| Formula | Symmetry | Case | Method | Result |
|---|---|---|---|---|
| CaPdF5 | C2/c | oxygen dopant on a fluorine site (site 1 of 3), 10% O | r²SCAN | net spin moment of the cell 1 μB; largest spin moment on one atom 0.650 μB |
| MgCdZn2O4 | Amm2 | - | HSE06@PBE | calculated widest gap near the Fermi level 2.275 eV; calculated gap between filled and empty levels 2.275 eV |
| WB2 | R-3m | - | r2SCAN+rVV10 | density of states within about 0.4 eV of the Fermi level 0.149 states/eV per atom |
| Pt5PdGe2Si (010) surface | Amm2 | 17.1 Å film | GGA-PBEsol | surface energy 1.51 J/m² |